When PtNiTe4 (space group C2/m) is calculated with optB88-vdW, the volume per atom is 26 Å³ per atom. When YCd5 (space group F-43m) is calculated with DFT (PBEsol), the lowest zone-centre optic mode frequency (negative when imaginary) is 27.38 1/cm.